{"formula": "NbK5O5", "sg": "C2/c", "xc": "DFT (r2SCAN)", "nearest neighbours (Nb–O) [Å]": 1.92, "nearest neighbours (K–O) [Å]": 2.55}
{"formula": "Mg5AuZn2", "sg": "I4/mcm", "xc": "DFT (r2SCAN)", "nearest neighbours (Zn–Zn) [Å]": 2.46, "nearest neighbours (Mg–Zn) [Å]": 2.75, "nearest neighbours (Mg–Au) [Å]": 2.87}
{"formula": "InAu2Ca", "sg": "P63/mmc", "xc": "DFT (r2SCAN)", "nearest neighbours (Au–In) [Å]": 2.85, "nearest neighbours (Ca–Au) [Å]": 3.10}
{"formula": "Sn4CuPd", "sg": "I4/mcm", "xc": "DFT (r2SCAN)", "nearest neighbours (Pd–Sn) [Å]": 2.85, "nearest neighbours (Cu–Sn) [Å]": 2.90}
{"formula": "TiTa3Nb4", "sg": "P4/mmm", "xc": "DFT (r2SCAN)", "nearest neighbours (Ta–Nb) [Å]": 2.85, "nearest neighbours (Ti–Nb) [Å]": 2.86}
{"formula": "In2AuAg2Pd2", "sg": "C2/m", "xc": "DFT (r2SCAN)", "nearest neighbours (Pd–In) [Å]": 2.74, "nearest neighbours (Ag–In) [Å]": 2.85, "nearest neighbours (Pd–Au) [Å]": 2.89}
{"formula": "Au2PdF6", "sg": "P-1", "xc": "r2SCAN+rVV10", "nearest neighbours (Au–F) [Å]": 1.92, "nearest neighbours (Pd–F) [Å]": 1.96}
{"formula": "InZr8", "sg": "I4/mmm", "xc": "DFT (r2SCAN)", "nearest neighbours (Zr–In) [Å]": 3.16, "nearest neighbours (Zr–Zr) [Å]": 3.16}
{"formula": "Ni3Ge2", "sg": "Cmcm", "xc": "DFT (r2SCAN)", "nearest neighbours (Ni–Ge) [Å]": 2.35}
{"formula": "Au2Pd8Ta", "sg": "C2/m", "xc": "DFT (r2SCAN)", "nearest neighbours (Pd–Pd) [Å]": 2.70, "nearest neighbours (Ta–Pd) [Å]": 2.71, "nearest neighbours (Pd–Au) [Å]": 2.79}
{"formula": "FeMoZr", "sg": "Amm2", "xc": "DFT (r2SCAN)", "nearest neighbours (Mo–Fe) [Å]": 2.53, "nearest neighbours (Fe–Fe) [Å]": 2.56, "nearest neighbours (Mo–Mo) [Å]": 2.58, "nearest neighbours (Zr–Fe) [Å]": 2.96}
{"formula": "Os2MnAl", "sg": "Fm-3m", "xc": "DFT (r2SCAN)", "nearest neighbours (Os–Al) [Å]": 2.58, "nearest neighbours (Os–Mn) [Å]": 2.58}